DFT results

| Crystal | Symmetry | System | Theory | Result |
|---|---|---|---|---|
| ordered In0.5Al0.5Sb | No. 156 | sheared by +1.8% between the [11-20] and [0001] axes | GW (G0W0 from LDA) | calculated smallest direct gap 0.845 eV |
| ordered K0.5Na0.5Cl | No. 164 | -0.75% (0001) biaxial strain | rev-vdW-DF2 | volume 26 Å³ per atom |
| In3Cu5O4 | C2/m | - | DFT-PBE | formation energy -0.4 eV per atom |
| Ta4Co7Cu | No. 12 | - | DFT-r2SCAN | density of states within about 0.4 eV of the Fermi level 1.223 states/eV per atom |
| WSiC2 | No. 156 | uniaxial strain ∥ [11-20]: +0.5% | DFT-PBEsol | volume 12 Å³ per atom |
| ordered Mo0.25W0.75Te2 | - | 2D sheet | LAK | ionization energy 4.8 eV |
| KLaSn2O6 | P4/mmm | +2% biaxial strain in the (110) plane | DFT-PBE | lattice constant a 4.102 Å; lattice constant c 8.407 Å; density 6.007 g/cm³; mean distance to the nearest neighbour 2.223 Å; shortest distance from La to its first shell of neighbours 2.737 Å; longest distance from La to its first shell of neighbours 2.948 Å |
| Ga2NbSbO8 | No. 8 | keeping the Al2NbSbO8 lattice | r2SCAN+D3(BJ) | electron effective mass 0.49 electron masses |